Ba<sub>3</sub>Al<sub>2</sub>Ge<sub>4</sub> [C2/m, monoclinic]
functional: PET-MAD-S 1.6+D3(BJ) (machine-learned potential)
VRH shear modulus G: 31.80 GPa
Hill-averaged Young's modulus: 77.84 GPa
Voigt-Reuss-Hill Poisson ratio ν<sub>VRH</sub>: 0.224
polycrystalline longitudinal sound velocity: 4.120 km/s
v<sub>t</sub> (polycrystal): 2.458 km/s
Debye temperature from elastic constants: 271.6 K

CaAg<sub>2</sub>In [Fm-3m, cubic]
functional: DFT-r2SCAN
cell parameter a: 7.003 Å
mass density: 7.167 g/cm3
nearest-neighbor distance averaged over all atoms: 3.033 Å
smallest interatomic separation: 3.033 Å

Fe5Co2Pt2Ni [P4mm]
functional: DFT-r2SCAN
volume per atom: 12 A^3/atom

TaW<sub>2</sub>Mo<sub>5</sub> [P4<sub>2</sub>/mmc, tetragonal]
functional: optB88-vdW
density of states within about 0.4 eV of the Fermi energy: 0.496 states/eV per atom